crystal, case, functional, remark, log10 of the ratio of the uptake rate on Mo(110) to that on Si3N4 at 150 °C, log10 of the ratio of the uptake rate on Mo(110) to that on Si3N4 at 250 °C, log10 of the ratio of the uptake rate on Mo(110) to that on Si3N4 at 350 °C
bare Mo(110) versus amorphous Si3N4 with 4.3 NH2 and 4.3 NH per nm², "initial uptake of bis(ethylbenzene)molybdenum after the inhibitor acetylacetone (enol) (100 Pa; a layer with a one-molecule gap in each cell wherever it stays), precursor at 10 Pa", transition-state theory on optB88-vdW//r²SCAN+rVV10 (no better than guessing on published processes), "r2SCAN+rVV10 missed its lab check on sticking probabilities; first steps on ideal surfaces, not a film's selectivity; one patch of a glass that a learned potential made; the slab has a lower form; this approach missed its lab check on selectivity; uptake on Mo(110) may be too high; uptake on Si3N4 is rough", 6.7, 5.5, 4.8